Calculated properties

AcGaN2 (P4/nmm) was studied in HSE, where its theoretical energy gap equals 0.54 eV.